* hexagonal KSnP (P63mc): PBEsol (remark: doubtful) mean electron effective mass 0.31 electron masses
* GaAlN2 (P3m1), +2% biaxial strain in the (11-20) plane: r2SCAN mean electron effective mass 0.23 electron masses
* w-BN (P63mc), at 10 GPa: r2SCAN mean electron effective mass 0.40 electron masses
* hexagonal La2O3, -1.2% uniaxial strain along [0001]: LAK mean electron effective mass 1.27 electron masses
* rhombohedral CsO3Cl (R3m), on the lattice of RbO3Cl: WC mean electron effective mass 1.23 electron masses
* trigonal InAl2P2As (P3m1): PBEsol mean electron effective mass 0.34 electron masses
* MgZnO2 (P-4m2), +1.6% biaxial strain in the (100) plane: LDA mean electron effective mass 0.26 electron masses
* SnGeO4 (Cmmm): PBE mean electron effective mass 0.18 electron masses
* δ-HAlO2 (Pmn21): PBE+D3(BJ) mean electron effective mass 0.39 electron masses
* 3C-SiC (F-43m), +2% uniaxial strain along [110], other dimensions held: PBEsol mean electron effective mass 0.30 electron masses [experiment: unstrained SiC (3C, F-43m): electron mass 0.32 m_e (conductivity)]
* zincblende GaP (F-43m), -1.6% biaxial strain in the (001) plane: r2SCAN mean electron effective mass 0.30 electron masses [experiment: GaP (F-43m): electron mass 0.25 m_e (n-type, cyclotron mass, B along [100], pulsed-field cyclotron resonance)]
* cadmoselite (CdSe), -2% biaxial strain in the (0001) plane: r2SCAN+rVV10 mean electron effective mass 0.10 electron masses [experiment: unstrained CdSe (wurtzite, P63mc): electron mass 0.13 m_e (300 K)]
* rocksalt SrO: WC mean electron effective mass 0.51 electron masses [experiment: electron mass 0.77 m_e (polaron, Hall mobility)]
* delafossite CuGaO2 (R-3m), +3.6% uniaxial strain along [0001]: PBEsol mean electron effective mass 0.43 electron masses
* KBiS2 (R-3m): PBEsol mean electron effective mass 0.24 electron masses
* tetragonal BAl2As2Sb (I-4m2): r2SCAN mean electron effective mass 0.22 electron masses